Calculated properties

Formula	Symmetry	System	Functional	Remark	Result
In$_{4}$BAs$_{2}$Sb$_{3}$	Cm, no. 8	neutral $\mathrm{In_{As}}$ (site 2 of 2), supercell size: 30 atoms	GGA-PBEsol	-	mean density of states in a window of roughly ±0.4 eV centred on E$_{F}$ 0.246 states/eV per atom
AgSn2	Fm-3m	-	GGA-PBEsol	-	mean density of states in a window of roughly ±0.4 eV centred on E$_{F}$ 0.493 states/eV per atom
Mn$_{2}$BaP$_{2}$	I4/mmm, no. 139	$\mathrm{As_{P}}$, 1 out of 10	GGA-PBEsol	-	mean density of states in a window of roughly ±0.4 eV centred on E$_{F}$ 0.713 states/eV per atom; spin polarization near the Fermi level -33.61 %; total spin moment per cell 13.8 μB; highest spin magnetic moment among all atomic sites 1.404 μB
AlGaTi	I4$_{1}$md, no. 109	-	GGA-PBEsol	doubtful: the average over energy may be far from the value at the Fermi level itself, and can even change the other way	mean density of states in a window of roughly ±0.4 eV centred on E$_{F}$ 0.427 states/eV per atom